formula & space group & case & method & remark & result \\
\hline
Br$_{6}$Cs$_{2}$U & Fm$\bar{3}$m & - & r2SCAN meta-GGA & doubtful & mean density of states in a window of roughly ±0.4 eV centred on E$_F$ 0.602 states/eV per atom; spin polarization near the Fermi level 100 % \\
MgTi$_4$S$_8$ & R-3m, no. 166 & - & DFT-LDA & - & mean density of states in a window of roughly ±0.4 eV centred on E$_F$ 0.442 states/eV per atom \\
Pt$_5$Ag$_3$ & Cm, no. 8 & neutral interstitial O, 32 atoms per supercell & GGA-PBEsol & - & mean density of states in a window of roughly ±0.4 eV centred on E$_F$ 0.726 states/eV per atom \\
Sc$_3$Si$_2$ & P4/mbm, no. 127 & As-for-Si substitution, substituted fraction x = 1/12 & r2SCAN meta-GGA & - & mean density of states in a window of roughly ±0.4 eV centred on E$_F$ 0.793 states/eV per atom \\
Ca$_3$LaZn$_8$ & P3, no. 143 & neutral Zn monovacancy (site 3 of 4), 36 atoms per supercell & HSE06 hybrid DFT & - & mean density of states in a window of roughly ±0.4 eV centred on E$_F$ 0.400 states/eV per atom \\
Ti2Ni9Sb & P4/mmm & neutral Ni vacancy (site 2 of 4), 48-atom cell & r2SCAN meta-GGA & - & mean density of states in a window of roughly ±0.4 eV centred on E$_F$ 0.493 states/eV per atom \\
SnS$_2$ & Fm-3m, no. 225 & - & MS1 & - & mean density of states in a window of roughly ±0.4 eV centred on E$_F$ 0.800 states/eV per atom \\
In$_2$GeSTe$_2$ & I4mm, no. 107 & - & r2SCAN meta-GGA & - & mean density of states in a window of roughly ±0.4 eV centred on E$_F$ 0.396 states/eV per atom \\
NbPt$_2$ & Fmmm, no. 69 & - & r²SCAN-L & - & mean density of states in a window of roughly ±0.4 eV centred on E$_F$ 0.466 states/eV per atom \\
AuAg$_2$ & I4/mmm, no. 139 & Pd-for-Ag substitution, substituted fraction x = 1/18 & GGA-PBEsol & doubtful & mean density of states in a window of roughly ±0.4 eV centred on E$_F$ 0.238 states/eV per atom \\
V$_3$Pd$_2$ & I4/mmm, no. 139 & neutral Pd monovacancy, 25 atoms per supercell & TM & - & mean density of states in a window of roughly ±0.4 eV centred on E$_F$ 0.945 states/eV per atom \\
CaLa$_5$S$_8$ & I-4, no. 82 & neutral S monovacancy (site 1 of 2), 28 atoms per supercell & GGA-PBEsol & - & mean density of states in a window of roughly ±0.4 eV centred on E$_F$ 0.526 states/eV per atom \\